HfZr<sub>3</sub>Se<sub>8</sub> in R-3m, no. 166, neutral hafnium-on-zirconium antisite defect (Hf<sub>Zr</sub>), 24-atom simulation cell, with respect to the elemental phases; PET-OMAD-S+D3(BJ) (machine-learned potential); energy of formation 0.05 eV
Zn<sub>4</sub>S<sub>2</sub>SeTe in Pmm2, no. 25, neutral vacancy on the selenium sublattice (V<sub>Se</sub>), 32-atom simulation cell, with respect to the elemental phases; r2SCAN; energy of formation 3.60 eV
In<sub>7</sub>PAs<sub>4</sub>Sb<sub>2</sub> in P1, no. 1, neutral arsenic-on-antimony antisite defect (As<sub>Sb</sub>) (site 1 of 2), 28-atom simulation cell, with respect to the elemental phases; LDA (remark: doubtful: it includes the strain energy of another functional's geometry); energy of formation -0.10 eV
La<sub>2</sub>Pt<sub>4</sub>GaAl<sub>3</sub> in P-4m2, no. 115, neutral vacancy on the aluminum sublattice (V<sub>Al</sub>) (5-fold site), 40-atom simulation cell, with respect to the elemental phases; PET-MAD-S 1.6 (machine-learned potential); energy of formation 2.30 eV
TaSn<sub>3</sub>S<sub>7</sub>Se in P3m1, no. 156, neutral vacancy on the sulfur sublattice (V<sub>S</sub>) (site 5 of 7), 36-atom simulation cell, with respect to the elemental phases; rev-vdW-DF2 (remark: doubtful: it includes the strain energy of another functional's geometry); energy of formation 1.43 eV
In<sub>2</sub>S<sub>5</sub> in Cc, no. 9, neutral vacancy on the sulfur sublattice (V<sub>S</sub>) (site 3 of 5), In-rich limit, 28-atom supercell; HSE06 (remark: doubtful: this method may have relaxed the cell to another structure than the given one); energy of formation 0.06 eV
YSc3Al2N6 in P2/m, neutral Sc vacancy (site 2 of 2), 24-atom cell, from the pure elements; rSCAN (remark: doubtful: it includes the strain energy of another functional's geometry); energy of formation 8.53 eV
AuNbS<sub>3</sub> in Cmcm, no. 63, neutral interstitial sulfur (S<sub>i</sub>), 30-atom simulation cell, with respect to the elemental phases; HSE06 (remark: doubtful: it includes the strain energy of another functional's geometry); energy of formation 2.47 eV
Na2AgSbBr6 in R3, neutral Br vacancy (site 1 of 2), 40-atom cell, from the pure elements; SevenNet-l3i5 (machine-learned potential); energy of formation 1.53 eV
In<sub>4</sub>Ga<sub>3</sub>AlAs<sub>8</sub> in Pm, no. 6, neutral indium-on-gallium antisite defect (In<sub>Ga</sub>) (site 1 of 3), 32-atom simulation cell, with respect to the elemental phases; HSE06 (remark: doubtful: it includes the strain energy of another functional's geometry); energy of formation 0.27 eV
Y<sub>4</sub>GeBiSe<sub>2</sub> in P2/m, no. 10, neutral interstitial carbon (C<sub>i</sub>), 32-atom simulation cell, with respect to the elemental phases; PBEsol; energy of formation 2.12 eV
In3AlSb4 in Pm, neutral Al vacancy, 32-atom cell, from the pure elements; MS1 (remark: doubtful: it includes the strain energy of another functional's geometry); energy of formation 2.66 eV
YGa<sub>6</sub>AlN<sub>8</sub> in P-42m, no. 111, neutral aluminum-on-gallium antisite defect (Al<sub>Ga</sub>) (site 2 of 3), 32-atom simulation cell, with respect to the elemental phases; mBEEF (remark: doubtful: it includes the strain energy of another functional's geometry); energy of formation -1.91 eV
ZnIn<sub>5</sub>Te<sub>8</sub> in C2, no. 5, neutral vacancy on the indium sublattice (V<sub>In</sub>) (site 2 of 4), 28-atom simulation cell, with respect to the elemental phases; SevenNet-0 (machine-learned potential); energy of formation 1.62 eV
MgLaSn in I4/mmm, neutral O interstitial, 30-atom cell, from the pure elements; MS-B86bl (remark: doubtful: it includes the strain energy of another functional's geometry); energy of formation -4.41 eV
Ta<sub>4</sub>WMo<sub>3</sub> in Pmmm, no. 47, neutral vacancy on the molybdenum sublattice (V<sub>Mo</sub>) (site 1 of 2), 32-atom simulation cell, with respect to the elemental phases; r²SCAN+SOC; energy of formation 3.57 eV
SrAsH in R3m, neutral Sr vacancy, 36-atom cell, from the pure elements; rMS-RPBEl (remark: doubtful: it includes the strain energy of another functional's geometry); energy of formation 4.74 eV
BeAgVO<sub>4</sub> in I-4, no. 82, neutral vacancy on the silver sublattice (v<sub>Ag</sub>), 35-atom simulation cell, with respect to the elemental phases; r2SCAN; energy of formation 1.31 eV
Nb<sub>3</sub>Ge<sub>2</sub> in P4/mbm, no. 127, neutral niobium-on-germanium antisite defect (Nb<sub>Ge</sub>), Ge-rich limit, 30-atom supercell; MACE-MPA-0 (machine-learned potential); energy of formation 3.05 eV
BaSrTl<sub>2</sub>I<sub>6</sub> in R3, no. 146, neutral vacancy on the iodine sublattice (V<sub>I</sub>) (site 1 of 2), 30-atom simulation cell, with respect to the elemental phases; r²SCAN+D3(BJ)-ATM (remark: doubtful: it includes the strain energy of another functional's geometry); energy of formation 3.81 eV
CuGe<sub>2</sub>P<sub>3</sub> in Cc, no. 9, neutral germanium-on-phosphorus antisite defect (Ge<sub>P</sub>) (site 2 of 3), 36-atom simulation cell, with respect to the elemental phases; r2SCAN; energy of formation 0.64 eV
MgYIr<sub>4</sub> in F-43m, no. 216, neutral iridium-on-magnesium antisite defect (Ir<sub>Mg</sub>), 24-atom simulation cell, with respect to the elemental phases; r²SCAN+SOC; energy of formation 2.68 eV
KMnCl<sub>3</sub> in P-1, no. 2, neutral vacancy on the chlorine sublattice (V<sub>Cl</sub>) (site 1 of 3), 30-atom simulation cell, with respect to the elemental phases; HSE06; energy of formation 4.27 eV
Ga<sub>3</sub>AlP<sub>2</sub>As<sub>2</sub> in Pm, no. 6, neutral vacancy on the gallium sublattice (V<sub>Ga</sub>) (site 1 of 3), 32-atom simulation cell, with respect to the elemental phases; LDA (remark: doubtful: it includes the strain energy of another functional's geometry); energy of formation 4.36 eV
CsInBr3 in R-3, neutral Cs vacancy, 30-atom cell, from the pure elements; MACE-MPA-0 (machine-learned potential); energy of formation 3.52 eV
Ta6VFe in I4/mmm, neutral Ta-on-Fe antisite, 32-atom cell, from the pure elements; HSE06 (remark: doubtful: it includes the strain energy of another functional's geometry); energy of formation -0.21 eV
Sn6Ge3Si in Cm, neutral Sn vacancy (site 2 of 6), 30-atom cell, from the pure elements; PBEsol; energy of formation 1.11 eV
ThFe<sub>4</sub>P<sub>12</sub> in Im-3, no. 204, neutral vacancy on the phosphorus sublattice (V<sub>P</sub>), 34-atom simulation cell, with respect to the elemental phases; MACE-MPA-0 (machine-learned potential); energy of formation 2.80 eV
ScAgZn<sub>2</sub> in F-43m, no. 216, neutral vacancy on the zinc sublattice (V<sub>Zn</sub>) (next to 4 Sc and 4 Zn), 32-atom simulation cell, with respect to the elemental phases; r2SCAN; energy of formation 0.85 eV
FePO<sub>4</sub> in P-1, no. 2, neutral interstitial lithium (Li<sub>i</sub>), 36-atom simulation cell, with respect to the elemental phases; r²SCAN+rVV10 (remark: doubtful: it includes the strain energy of another functional's geometry); energy of formation -2.64 eV
ZrPtIn in F-43m, no. 216, neutral platinum-on-indium antisite defect (Pt<sub>In</sub>), 24-atom simulation cell, with respect to the elemental phases; PBEsol; energy of formation 0.60 eV
Ga<sub>4</sub>BAs<sub>5</sub> in R3m, no. 160, neutral gallium-on-boron antisite defect (Ga<sub>B</sub>), 70-atom simulation cell, with respect to the elemental phases; r2SCAN; energy of formation -2.24 eV